r²SCAN+D3(BJ) predicts that Ga₄Te₅S [Cm, no. 8] (remark: doubtful: it includes the strain energy of another functional's geometry) has an excess enthalpy over a mechanical mixture of I41md Ga₂S₃ and I41md Ga₂Te₃ of -8.774 meV/atom. r²SCAN+D3(BJ) gives Ga₂TeS₂ [I4₁md, no. 109] (remark: doubtful: it includes the strain energy of another functional's geometry) an excess enthalpy over a mechanical mixture of I41md Ga₂S₃ and I41md Ga₂Te₃ of -51.69 meV/atom.